formula, symmetry, method, computed minimum direct band gap [eV]
HgAlBr4, P-1, r2SCAN+D3(BJ), 2.807